[DFT-r2SCAN] RhSi (P213), free-standing 0.64 nm diameter [111] nanowire, 20 atoms per repeat, as Rh10Si10, 300 K, current along the wire (remark: not checked against measurements; gapped, so only thermal carriers conduct and the value is very unsure): ballistic conductance = 0.163 G₀, ballistic conductance per unit area = 0.0399 ×10¹⁵ S/m², ballistic conductance per unit area relative to bulk = 0.400, conductivity normalised by its bulk value at the same constant τ = 0.205
[DFT-r2SCAN] zinc blende Si₀.₅Ge₀.₅, defect pair of Sb substituting for Si and B substituting for Si (Sb_Si–B_Si), an ordered alloy, in its lowest form at each charge (remark: not checked against measurements): lowest principal elastic dipole moment at charge 0 (positive sign: defect expands the lattice) = -2.5 eV, intermediate eigenvalue of the elastic dipole tensor in charge state 0 (positive for lattice expansion) = -2.4 eV, largest eigenvalue of the defect force-dipole tensor at charge 0 (positive when the defect expands the lattice) = -1.7 eV
[DFT-r2SCAN] amorphous In-Ga-Zn-O (In:Ga:Zn = 10:1:1), In atom (bonded to 5 O; 3.88 Å from the defect) at an O vacancy holding two H (charge +2; as one H on metal and a hydroxyl; the missing O was bonded to 3 In; nearest metals In at 1.8 Å, In at 2.3 Å, In at 2.3 Å, In at 3.2 Å and In at 3.6 Å) (remark: such values missed their lab check, which had only other elements; a learned potential made the glass): C_Q (e²qQ/h) of ¹¹⁵In = 171 MHz, EFG tensor asymmetry = 0.56
[DFT-r2SCAN] AlRh (No. 221), Rh-site vacancy (V_Rh) (remark: this method missed its lab check on diffusion in compounds): effective energy of formation of the defect at 300 °C, stoichiometric crystal = 0.84 eV
[LC-ωPBE-D3(BJ)/SMD//B3LYP-D4 with no outer waters and a literature proton hydration energy] the aqueous equilibrium [Al(C5H7O2)(H2O)4]²⁺ ⇌ [Al(C5H7O2)(OH)(H2O)3]⁺ + H⁺, ligand, in any protonation state: acetylacetonate (remark: the same calculation in ωB97M-V/SMD missed its lab check; the method's mean absolute error on like measurements is 4.1 log units): −log Ka at 25 °C = 2.8
[DFT (LDA)] perovskite-phase SrTiO₃, (001) film at +3% biaxial strain, space group Ima2 (remark: not checked against measurements): ΔE_strain relative to the unstrained structure = 80.1 meV per formula unit, average in-plane stress σ_avg (> 0 for tension) = 6.7 GPa
[ωB97M-V//ωB97X-D3(BJ)] electron-induced cleavage of a free CF₃CH₂OCF₂CHF₂ molecule into neutral CHF₂CF₂OCH₂, the CF₃⁺ fragment ion and 2 outgoing electrons, parent molecule: 1,1,2,2-tetrafluoroethyl 2,2,2-trifluoroethyl ether: thermochemical threshold at 0 K = 13.05 eV
[r2SCAN+rVV10//rev-vdW-DF2] FeB-type TiSi (Pnma): enthalpy of formation at 298 K (harmonic approximation) = -0.824 eV/atom